DFT results

Q: What does DFT (r2SCAN) give for CsRbLi2Zn2O4 (C222) (remark: without LO-TO splitting)?
A: The ω_max(Γ) is 562 cm-1.

Q: What does DFT (PBEsol) give for tetragonal MgAg2GeSe4 (I-4, no. 82) (remark: without LO-TO splitting)?
A: The ω_max(Γ) is 274 cm-1.